bare monoclinic HfO2(001), surface Hf atom (bonded to 4 O, and to C of the adsorbate; 0.8 Å below the adsorbate-free surface's top heavy atom) beside reacted AlMe3 (split into C2H6Al (on Hf and O) and CH3 (on Hf)), coverage 0.95 per nm² | r²SCAN ΔSCF on r²SCAN+rVV10 geometries (remark: its lab check passed, but had no case like this; the surface is metastable, as it has a lower form; its calibration, in a metal, may not carry over; other products may be lower; less sure for a transition metal in a compound) | Hf 4f7/2 core ionization energy (relative to the vacuum level of the surface with no adsorbate, calibrated using one experimental peak) 21.75 eV